DFT results

rSCAN run on monoclinic GaAlO₃ (space group C2/m, No. 12), (100) slab, 11.7 Å film finished: valence band maximum below the vacuum level = 7.2 eV